Calculated properties

alpha-quartz SiO2, Zr-vacancy pair (Zr_{Si}–Vac_{O}), charge +1, spin 1/2, about C1 symmetry, nucleus: O with 2 Si at 1.61 Å, 3.77 Å from the atom with the most spin
functional: HSE06
remark: this charge is never the stable one
principal component of A(¹⁷O) with the smallest absolute value: -1.68 MHz
principal component of A(¹⁷O) with the second-largest magnitude: -1.70 MHz
¹⁷O HFC principal value A_ii (greatest in magnitude): -3.27 MHz
core spin-polarisation contribution to A_iso(¹⁷O): 0.24 MHz